DFT results

Formula & Symmetry & System & Method & Remark & Result \\
\hline
reaction Ti(C6H6)* → Ti(cyclo[CCHCHCHCHCH])* + H* on Al-terminated γ-TiAl(110) & - & - & rev-vdW-DF2 & this method missed its lab check & activation energy from the adsorbed reactant 1.83 eV \\
substitutional Zr on the S site in freestanding 1T-ZrS$_{2}$ monolayer & - & - & r2SCAN+rVV10 + SOC & such values missed their lab check & (1+/2+) double donor level above the valence band 0.73 eV; (1+/2+) double donor level below the conduction band 0.77 eV; Fermi-level position of the +2/+1 charge-state transition, with the vacuum level as zero -6.03 eV; (2−/1−) double acceptor level above the valence band 2.01 eV; (2−/1−) double acceptor level below the conduction band -0.52 eV; Fermi-level position of the -1/-2 charge-state transition, with the vacuum level as zero -4.75 eV \\
amorphous indium gallium zinc oxide with an atomic ratio of In:Ga:Zn = 10:1:1 & - & In atom (bonded to 5 O; 2.67 Å from the defect) at interstitial H (charge +1; as a hydroxyl; nearest metals Zn at 2.2 Å, In at 2.6 Å, In at 2.7 Å, In at 2.8 Å and In at 2.9 Å) & LAK on r2SCAN geometries & such values missed their lab check, which had only other elements; a learned potential made the glass & ¹¹⁵In quadrupolar coupling constant C_Q -140 MHz \\
reaction Rh(hfac)(CO)2(g) + CH3CH(CH3)OH(g) → Rh(s) + 1/2 Hhfac(g) + CH3C(CH3)O(g) + CHF3(g) + 1/4 C2H4(g) + 3 CO(g) & - & Hhfac: hexafluoroacetylacetone (enol), hfac: hexafluoroacetylacetonate & rev-vdW-DF2 & this method missed its lab check, putting depositions too far uphill & ΔE$_{elec}$ of reaction 2.39 eV; Gibbs reaction energy at 200 °C, all gases at 1 bar each -0.78 eV; Gibbs reaction energy at 300 °C, all gases at 1 bar each -1.38 eV; Gibbs reaction energy at 400 °C, all gases at 1 bar each -1.96 eV \\
polar dissociation of an isolated MoF$_{5}$(NCO) molecule to MoF$_{4}$(NCO)⁺ and F⁻ by electron impact & - & - & r2SCAN-D4//ωB97X-D3(BJ) & not checked against measurements & thermodynamic energy threshold E$_{thr}$ at 0 K 9.76 eV \\
diamond cubic Si & Fd-3m & S on Si's site next to interstitial H, net spin 0 μB at charge +1 and 1 μB at charge 0 & HSE06 + one-dimensional multiphonon theory & depends on the cell's size; from an extrapolated curve; near or past the s-wave limit, so it only shows fast capture; such values missed their lab check badly, and real capture can be far faster & direct NMP electron capture cross section, 300 K, charge state +1 1.9e-13 cm²; direct NMP electron capture cross section, 150 K, charge state +1 4e-13 cm²; direct NMP electron capture cross section, 450 K, charge state +1 1.2e-13 cm²; C$_{n}$ (300 K, direct multiphonon capture, defect charge q = +1 before capture) 4e-06 cm³/s; apparent activation energy for thermally activated electron capture, from σ$_{n}$(T) near 300 K, capture at charge +1 -0.03 eV \\
tetragonal (P42/nmc) HfO2 with La on 6.25% of the cation sites and F on 3.12% of the anion sites & - & stress-free, one quasi-random Hf30La2O62F2 cell & HSE & not checked against measurements; the tetragonal cell is distorted, and is tetragonal only on average & theoretical E$_{gap}$ (counting any defect levels) 6.24 eV \\
B–La pair (neutral atoms, isolated) & - & lowest state found, head-on (180° c.m. scattering), c.m. energies & scalar-relativistic ωB97M-V & not checked against measurements & minimum approach distance at an energy of 1 eV 1.598 angstrom; minimum approach distance at an energy of 3 eV 1.508 angstrom; minimum approach distance at an energy of 10 eV 1.330 angstrom; minimum approach distance at an energy of 30 eV 1.124 angstrom; minimum approach distance at an energy of 100 eV 0.865 angstrom; minimum approach distance at an energy of 300 eV 0.627 angstrom \\